transition-state theory on optB88-vdW//r2SCAN+rVV10 (no better than guessing on published processes) run on clean TiN(100) vs. amorphous Si3N4 (4.3 NH2/nm², 4.3 NH/nm²), initial uptake of (cyclopentadienyl)tris(dimethylamido)zirconium with no inhibitor, 10 Pa precursor partial pressure (remark: r2SCAN+rVV10 missed its lab check on sticking probabilities; first steps on ideal surfaces, not a film's selectivity; one patch of a glass that a learned potential made; the slab has a lower form; this approach missed its lab check on selectivity; uptake on TiN(100) may be too high) finished: log₁₀ of the uptake selectivity ratio, TiN(100) over Si3N4, at 150 °C = 0.2, log₁₀ of the uptake selectivity ratio, TiN(100) over Si3N4, at 250 °C = 1.3, log₁₀ of the uptake selectivity ratio, TiN(100) over Si3N4, at 350 °C = 1.2